Computed values

NbSbO₄ (Pnna, no. 52) was studied in DFT-r2SCAN, where its electrons per atom (filled shells, Nb 4d) equals 2.5, its band centre from the valence band top (filled shells, Nb 4d) equals -4.06 eV, its electrons per atom (filled shells, Sb 5s) equals 1.6, its band centre from the valence band top (filled shells, Sb 5s) equals -5.92 eV, its electrons per atom (filled shells, Sb 5p) equals 1.4 and its band centre from the valence band top (filled shells, Sb 5p) equals -3.67 eV.